Calculated properties

Crystal & System & Theory & Result \\
\hline
gaseous CaMe2⁺ & doublet, cation of: dimethylcalcium & ωB97X-D3(BJ) & shortest Ca-C distance (center to ligand) 2.271 Å; longest Ca-C distance (center to ligand) 2.698 Å; C-Ca-C angle 104 degrees \\
gaseous [CaEt2]2 & - & PBE0-D3(BJ) & shortest Ca-C distance (centre to ligand) 2.383 Å; longest Ca-C distance (centre to ligand) 2.642 Å; intrinsic atomic orbital charge on the central Ca 1.73 e; Bader charge on the central Ca 1.51 e; distance between the two central atoms 2.896 Å \\
gaseous Ca(MeCp)2 & - & PBE0-D3(BJ) & shortest Ca-C distance (centre to ligand) 2.604 Å; longest Ca-C distance (centre to ligand) 2.622 Å; intrinsic atomic orbital charge on the central Ca 1.90 e; Bader charge on the central Ca 1.50 e \\